First-principles data

Within HSE06, a S–H defect pair (S_O–Hᵢ) in monoclinic hafnium dioxide (P2₁/c) (charge 0, spin 1/2, on the O site with 3 Hf at a mean 2.08 Å, about C1 symmetry, nucleus: O with 3 Hf at 2.08 to 2.12 Å, 4.16 Å from the atom with the most spin) (remark: this charge is never the stable one) is found to have a net p spin on the atom (in its PAW sphere) of 0.021 electrons.

A Co interstitial (Coᵢ) in sapphire (aluminium oxide) (charge 0, spin 1/2, about C1 symmetry, nucleus: O with 4 Al at 1.89 to 2.00 Å and 1 Co at 2.24 Å, 2.24 Å from the atom with the most spin) was studied in HSE06 (remark: this charge is never the stable one), where its net p spin on the atom (in its PAW sphere) equals 0.014 electrons.

Within HSE06, an In–Li defect pair (InGa–LiGa) in hexagonal gallium(III) nitride (charge 0, spin 1, about C1 symmetry, nucleus: Li with 4 N at 1.91 to 2.26 Å, part of the defect, 2.26 Å from the atom with the most spin) is found to have a net p spin on the atom (in its PAW sphere) of 0.006 electrons.

Within HSE06, a Ga–H defect pair (Ga_Hf–Hᵢ) in ordered Hf₀.₅Zr₀.₅O₂ (Pc) (polar orthorhombic phase, Hf and Zr in alternate (001) planes, charge -1, spin 1/2, about C1 symmetry, nucleus: O with 1 H at 1.02 Å, 2 Zr at 2.17 to 2.29 Å and 1 Hf at 2.19 Å, 2.91 Å from the atom with the most spin) (remark: this charge is never the stable one) is found to have a net p spin on the atom (in its PAW sphere) of 0.066 electrons.